Simulation summary

DFT-r2SCAN predicts that NaGaO2 [I-42d] (remark: without LO-TO splitting) has a top zone-centre optical mode of 738 cm⁻¹.
DFT-r2SCAN gives L12 MnNi3 (-1% uniaxial strain along [110]) (remark: without LO-TO splitting) a top zone-centre optical mode of 304 cm⁻¹.
PET-MAD-S 1.6 (machine-learned potential) gives ZrAl2Si [Cmcm] (remark: without LO-TO splitting) a top zone-centre optical mode of 376 cm⁻¹.
SevenNet-l3i5 (machine-learned potential) gives Co2NbSi2 [I4/mmm] (+0.8% biaxial strain in the (100) plane) (remark: without LO-TO splitting) a top zone-centre optical mode of 560 cm⁻¹.
DFT-r2SCAN predicts that Ga3AlAs3Sb [R3m] (remark: without LO-TO splitting) has a top zone-centre optical mode of 341 cm⁻¹.
r2SCAN+rVV10 gives GeSc2Te4 [R-3m] (+1.5% biaxial strain in the (0001) plane) (remark: without LO-TO splitting) a top zone-centre optical mode of 241 cm⁻¹.
DFT-PBEsol gives NbCoRuSi2 [I-4m2] (remark: without LO-TO splitting) a top zone-centre optical mode of 544 cm⁻¹.
DFT-PBEsol predicts that Ga7P5Sb2 [R3m] (remark: without LO-TO splitting) has a top zone-centre optical mode of 362 cm⁻¹.
optB88-vdW gives SrTe [P63/mmc] (remark: without LO-TO splitting) a top zone-centre optical mode of 167 cm⁻¹.
DFT-HSE06 gives Sc2Pd3Pt [R-3m] (on the lattice of Sc2Co3Pt) (remark: without LO-TO splitting) a top zone-centre optical mode of 448 cm⁻¹.
PET-OMAD-S (machine-learned potential) predicts that NaIrS2 [P63/mmc] (remark: without LO-TO splitting) has a top zone-centre optical mode of 349 cm⁻¹.
PET-OMat-S (machine-learned potential) predicts that NbLiCu4 [F-43m] (remark: without LO-TO splitting) has a top zone-centre optical mode of 354 cm⁻¹.
DFT-HSE06 gives chalcopyrite CuGaTe2 (remark: without LO-TO splitting) a top zone-centre optical mode of 209 cm⁻¹.
DFT-PBEsol gives Au3PS4 [P-43m] (remark: without LO-TO splitting) a top zone-centre optical mode of 402 cm⁻¹.
DFT-PBEsol gives CaTe [Pmmn] (remark: without LO-TO splitting) a top zone-centre optical mode of 226 cm⁻¹.
DFT-HSE06 gives GaAl3N2As2 [Cmm2] (remark: without LO-TO splitting) a top zone-centre optical mode of 532 cm⁻¹.
DFT-r2SCAN gives alpha-Ti (-1.2% biaxial strain in the (10-10) plane) (remark: without LO-TO splitting) a top zone-centre optical mode of 187 cm⁻¹.
DFT-HSE06 gives HfNbCr4 [F-43m] (remark: without LO-TO splitting) a top zone-centre optical mode of 389 cm⁻¹.
DFT-PBEsol predicts that RuCuAl4 [R-3m] (remark: without LO-TO splitting) has a top zone-centre optical mode of 315 cm⁻¹.
MACE-MPA-0+D3(BJ) (machine-learned potential) predicts that AgAl2S3I [Cm] (on the lattice of AgGa2S3I) (remark: without LO-TO splitting) has a top zone-centre optical mode of 448 cm⁻¹.
DFT-PBEsol gives InAl3PAs3 [Pmm2] (-1% uniaxial strain along [010]) (remark: without LO-TO splitting) a top zone-centre optical mode of 414 cm⁻¹.
DFT-PBEsol gives Ti3Ir2CuGaAl2 [Amm2] (remark: without LO-TO splitting) a top zone-centre optical mode of 359 cm⁻¹.
DFT-r2SCAN gives YGe2NbO8 [I-4] (remark: without LO-TO splitting) a top zone-centre optical mode of 791 cm⁻¹.
DFT-PBEsol gives AgGaCl3Br [P1] (-2% uniaxial strain along [100]) (remark: without LO-TO splitting) a top zone-centre optical mode of 353 cm⁻¹.